According to LAK on r²SCAN geometries, an O atom (bonded to 3 In and 1 Zn; 2.76 Å from the defect) at interstitial H (charge -1; as H on metal; nearest metals Zn at 1.7 Å, In at 1.9 Å, Zn at 2.7 Å, In at 2.9 Å and Ga at 3.3 Å) in amorphous InGaZnO4 (remark: such values missed their lab check; a learned potential made the glass; usually not the lowest form at this charge; includes a lasting rearrangement of the glass) has a ¹⁷O NMR quadrupolar coupling parameter C_Q of 2.35 MHz.